amorphous SiO2 on β-Ga2O3(-201), model's 4 O atoms bonded to one Ga and one Si in the amorphous SiO2 in a stack / PBEsol on HSE06 geometries (remark: atoms' shifts narrowly missed their lab check; one small model of the interface; includes this model's interface dipole) / mean initial-state O 1s binding-energy shift (relative to the mean line inside the β-Ga2O3): -0.81 eV / lowest initial-state O 1s binding-energy shift (relative to the mean line inside the β-Ga2O3): -0.99 eV / highest initial-state O 1s binding-energy shift (relative to the mean line inside the β-Ga2O3): -0.49 eV